DFT results

Calculations on the reaction O-SiMe3* + SiH2(NEt2)2 → O-SiH2(NEt2)* + SiMe3(NEt2) (inhibitor's displacement; following O-H* + SiMe3(NMe2) → O-SiMe3* + HNMe2; the grafted Si is bonded to one O of the surface) on OH-terminated α-cristobalite SiO2(101), 4.9 single SiOH/nm² (slab model with a 1.63 nm² lateral cell) with RPBE//r2SCAN+rVV10 (remark: not checked against measurements; a higher saddle may lie on the way) yield an activation barrier relative to the adsorbed state of 2.92 eV, a TS energy vs. separated reactants of 3.42 eV, an energy barrier of the reverse surface reaction, from adsorbed products of 2.88 eV and an overall barrier height, largest energy difference between any state and a later, higher one, counting desorption of 3.42 eV.
With RPBE//r2SCAN+rVV10, we obtain for the reaction GeH3(g) + H* → GeH4(g) (abstraction by a radical) at a surface Si atom on hydrogen-terminated Si(001)-2×1 surface (simulation box cross-sectional area: 2.36 nm2) (remark: r2SCAN+rVV10 missed its lab check on barriers; a barrierless path may exist) an energy barrier relative to the adsorbed reactants of -0.04 eV, an energy of the transition state with respect to the infinitely separated reactants of 0.14 eV, a reverse energy barrier from the product state before desorption of 0.32 eV and a largest energy rise from any state to any later state along the reaction coordinate, including product desorption of 0.18 eV.